Computed values

## Mg$_2$Zn$_4$Se$_5$Te [P3]
DFT-PBEsol results
conduction-band effective mass: 0.12 m_e

## Pt2CuAl [I4/mmm]
DFT-PBEsol results
elastic stiffness constant C$_{13}$: 191.1 GPa
elastic stiffness constant C$_{33}$: 265.6 GPa
elastic stiffness constant C$_{44}$: 104.4 GPa
Hill-averaged Poisson ratio: 0.335
polycrystalline longitudinal sound velocity: 4.748 km/s
polycrystalline shear wave velocity: 2.364 km/s

## Cu$_2$Pt$_3$ [P$\bar{3}$m1]
rSCAN results
volume per atom: 14.9 Å^3/atom

## BaSrCoPdN [Imma]
DFT-PBEsol results
density of states within about 0.4 eV of the Fermi energy: 0.473 states/eV per atom
polycrystalline shear modulus in the Voigt-Reuss-Hill approximation: 33.60 GPa
E$_{Hill}$: 87.35 GPa
max. Γ phonon freq. (computed cell): 865.0 cm⁻¹
Hill-averaged Poisson ratio: 0.300
polycrystalline longitudinal sound velocity: 4.264 km/s

## GaAl$_3$BAs$_5$ [R3m], with the lattice vectors of InAl$_3$BAs$_5$
GW (G0W0@r2SCAN) results
computed min. direct gap: 0.943 eV

## Ca3Ag2Ga [Cmmm]
WC results
enthalpy of formation: -0.39 eV atom⁻¹

## BaAg$_2$SiSe$_2$S$_2$ [Fmm2]
DFT (r2SCAN) results
volume per atom: 24.7 Å^3/atom

## CdGaSbS [R3m], (11$\bar{2}$0) in-plane biaxial strain of -2.4%
DFT (r2SCAN) results
computed min. direct gap: 0.504 eV

## RbAgGaF5 [Pmmm]
DFT (r2SCAN) results
computed min. direct gap: 3.685 eV

## MoTi$_5$C$_4$Si$_2$ [P3m1]
SCAN results
density of states within about 0.4 eV of the Fermi energy: 0.300 states/eV per atom

## KAlS$_2$ [I$\bar{4}$2d]
rev-vdW-DF2 results
polycrystalline shear modulus in the Voigt-Reuss-Hill approximation: 13.07 GPa
E$_{Hill}$: 34.84 GPa
elastic stiffness constant C$_{11}$: 86.53 GPa
elastic stiffness constant C$_{12}$: 27.74 GPa
elastic stiffness constant C$_{13}$: 24.33 GPa

## B$_6$Sb$_5$P [P31m]
hybrid DFT (HSE06) results
direction-averaged hole mass m$_h$ (harmonic mean): 0.285 m_e